{"formula": "m-HfO2", "case": "V_O-Ti_Hf, O site, CN = 3 (Hf), d_avg = 2.08 Å, M = 1 μB (q = +1), 2 μB (q = 0)", "xc": "r²SCAN", "remark": "the spin is unsure; such energies were too low in their lab check", "vertical optical emission energy, conduction band to defect, charge +1 before capture [eV]": 0.31, "E_opt (vertical), electron photoionization to the conduction band from charge 0 [eV]": 2.03}
{"formula": "diamond cubic Si", "sg": "Fd-3m", "case": "Zn_Si-Sn_Si, N↑ − N↓ equivalent to 0 μB at q = 0 and 1 μB at q = -1", "xc": "HSE06", "remark": "such energies were too low in their lab check", "vertical optical emission energy, conduction band to defect, charge 0 before capture [eV]": 0.56, "E_opt (vertical), electron photoionization to the conduction band from charge -1 [eV]": 0.78, "vertical photoluminescence energy for hole capture at charge -1 [eV]": 0.36, "vertical optical ionization energy, hole to the valence band, initial charge state 0 [eV]": 0.58}
{"formula": "4H-SiC", "case": "Si vacancy paired with vanadium incorporated on the Si sublattice, hk configuration on Si sites, total magnetic moment 2 μ_B for q = -1 and 1 μ_B for q = -2", "xc": "HISS", "remark": "the spin is unsure; a lower electronic state was found; such values missed their lab check", "vertical optical emission energy, conduction band to defect, charge -1 before capture [eV]": 0.54, "E_opt (vertical), electron photoionization to the conduction band from charge -2 [eV]": 1.46, "vertical photoluminescence energy for hole capture at charge -2 [eV]": 2.23, "vertical optical ionization energy, hole to the valence band, initial charge state -1 [eV]": 3.14}
{"formula": "α-Al2O3", "sg": "R-3c", "case": "Re on Al's site, net spin 2 μB at charge +2 and 3 μB at charge +1", "xc": "r²SCAN", "remark": "such energies were too low in their lab check", "vertical optical emission energy, conduction band to defect, charge +2 before capture [eV]": 4.73, "E_opt (vertical), electron photoionization to the conduction band from charge +1 [eV]": 6.81, "vertical photoluminescence energy for hole capture at charge +1 [eV]": 0.34, "vertical optical ionization energy, hole to the valence band, initial charge state +2 [eV]": 2.42}